{"formula": "rhombohedral ordered CuTe0.5S0.5", "sg": "R3m", "xc": "r2SCAN meta-GGA", "average QTAIM charge of Cu [e]": 0.44, "average QTAIM charge of Te [e]": -0.13, "average QTAIM charge of S [e]": -0.74}